{"formula": "IrCo2NiGa4", "sg": "R-3m, rhombohedral", "xc": "PBEsol+DMFT", "highest long-lived on-site d-electron moment in the paramagnetic (PM) phase [Bohr magnetons]": 0.433, "maximum equal-time d-shell moment [Bohr magnetons]": 1.417, "ratio of the quasiparticle effective mass to the band mass": 1.625}
{"formula": "Fe5Pd", "sg": "P2/m", "xc": "PBEsol+DMFT", "highest long-lived on-site d-electron moment in the paramagnetic (PM) phase [Bohr magnetons]": 2.473, "maximum equal-time d-shell moment [Bohr magnetons]": 2.710}
{"formula": "Co2FeAl", "sg": "Fm-3m, cubic", "case": "substitutional arsenic on the aluminum site, 1 in 8", "xc": "PBEsol+DMFT", "highest long-lived on-site d-electron moment in the paramagnetic (PM) phase [Bohr magnetons]": 2.554, "maximum equal-time d-shell moment [Bohr magnetons]": 2.762}
{"formula": "MnCo4Ga3", "sg": "R-3m", "case": "Ru substituting for Co (8-fold site), 1 in 16", "xc": "PBEsol+DMFT", "highest long-lived on-site d-electron moment in the paramagnetic (PM) phase [Bohr magnetons]": 3.346, "maximum equal-time d-shell moment [Bohr magnetons]": 3.544}
{"formula": "Sr3FeN3", "sg": "P63/m", "xc": "PBEsol+DMFT", "highest long-lived on-site d-electron moment in the paramagnetic (PM) phase [Bohr magnetons]": 2.249, "maximum equal-time d-shell moment [Bohr magnetons]": 2.614}
{"formula": "Pt5Ni", "sg": "Cmmm, orthorhombic", "xc": "PBEsol+DMFT", "highest long-lived on-site d-electron moment in the paramagnetic (PM) phase [Bohr magnetons]": 0.515, "maximum equal-time d-shell moment [Bohr magnetons]": 1.075, "ratio of the quasiparticle effective mass to the band mass": 1.410}
{"formula": "Mg2Co3Ga", "sg": "P63/mmc", "case": "(10-10) surface, 4.2 Å film", "xc": "PBEsol+DMFT", "highest long-lived on-site d-electron moment in the paramagnetic (PM) phase [Bohr magnetons]": 1.249, "maximum equal-time d-shell moment [Bohr magnetons]": 1.659, "ratio of the quasiparticle effective mass to the band mass": 3.056}
{"formula": "HfVCo4", "sg": "F-43m, cubic", "case": "substitutional scandium on the hafnium site, 1 in 4", "xc": "PBEsol+DMFT", "highest long-lived on-site d-electron moment in the paramagnetic (PM) phase [Bohr magnetons]": 0.747, "maximum equal-time d-shell moment [Bohr magnetons]": 2.102}
{"formula": "Ru7Ir3", "sg": "P-6m2, hexagonal", "case": "substitutional iron on the ruthenium site (site 4 of 4), 14.3% Fe", "xc": "PBEsol+DMFT", "highest long-lived on-site d-electron moment in the paramagnetic (PM) phase [Bohr magnetons]": 1.592, "maximum equal-time d-shell moment [Bohr magnetons]": 2.383}
{"formula": "Fe13Ge3", "sg": "Pm-3m", "xc": "PBEsol+DMFT", "highest long-lived on-site d-electron moment in the paramagnetic (PM) phase [Bohr magnetons]": 2.423, "maximum equal-time d-shell moment [Bohr magnetons]": 2.652}
{"formula": "Pd5BiSe2", "sg": "I4/mmm, tetragonal", "case": "2D sheet, 2 layers", "xc": "PBEsol+DMFT", "highest long-lived on-site d-electron moment in the paramagnetic (PM) phase [Bohr magnetons]": 0.039, "maximum equal-time d-shell moment [Bohr magnetons]": 0.775, "ratio of the quasiparticle effective mass to the band mass": 1.053}
{"formula": "CaMn2Bi2", "sg": "P-3m1, trigonal", "case": "substitutional gallium on the manganese site, 1 in 12", "xc": "PBEsol+DMFT", "highest long-lived on-site d-electron moment in the paramagnetic (PM) phase [Bohr magnetons]": 4.763, "maximum equal-time d-shell moment [Bohr magnetons]": 4.789}
{"formula": "LiBa5Nb4O15", "sg": "R-3m, rhombohedral", "case": "neutral oxygen vacancy (site 1 of 3), 25-atom cell", "xc": "PBEsol+DMFT", "highest long-lived on-site d-electron moment in the paramagnetic (PM) phase [Bohr magnetons]": 0.423, "maximum equal-time d-shell moment [Bohr magnetons]": 1.521}
{"formula": "KMnF3", "case": "(100) film, about 9 Å thick, with Cl for the outermost F", "xc": "PBEsol+DMFT", "highest long-lived on-site d-electron moment in the paramagnetic (PM) phase [Bohr magnetons]": 4.913, "maximum equal-time d-shell moment [Bohr magnetons]": 4.921}
{"formula": "B2 IrAl", "case": "substitutional molybdenum on the iridium site, 25% Mo", "xc": "PBEsol+DMFT", "highest long-lived on-site d-electron moment in the paramagnetic (PM) phase [Bohr magnetons]": 0.465, "maximum equal-time d-shell moment [Bohr magnetons]": 1.790}
{"formula": "Co6Fe3AlIn2", "sg": "Immm, orthorhombic", "xc": "PBEsol+DMFT", "highest long-lived on-site d-electron moment in the paramagnetic (PM) phase [Bohr magnetons]": 2.637, "maximum equal-time d-shell moment [Bohr magnetons]": 2.823}